clean Co(0001), surface Co atom (bonded to 9 Co, and to Cl of the adsorbate; 0.1 Å above the adsorbate-free surface's top heavy atom; one of 7 alike) beside reacted Si2Cl6 (split into Cl3Si2 (on Co) and 3 × Cl (on Co)), areal coverage of 1.19 per square nanometer by RPBE ΔSCF on r²SCAN+rVV10 geometries (remark: its lab check passed, but had no case like this; its calibration, in a metal, may not carry over; other products may be lower; about the mean of a spin-split line) → core-level Co 2p3/2 binding energy (from the Fermi level, calibrated to one measured line) 778.02 eV
pristine CoSi$_{2}$(111) terminated by a complete Si–Co–Si triple layer, surface Co atom (bonded to 7 Si, and to Al of the adsorbate; 0.6 Å below the adsorbate-free surface's top heavy atom; one of 2 alike) beside reacted AlHMe2 (split into CH3Al (on Co and Si), H (on Co and Si) and CH3 (on Si)), areal coverage of 0.91 per square nanometer by RPBE ΔSCF on r²SCAN+rVV10 geometries (remark: its lab check passed, but had no case like this; its calibration, in a metal, may not carry over; other products may be lower) → core-level Co 2p3/2 binding energy (from the Fermi level, calibrated to one measured line) 778.34 eV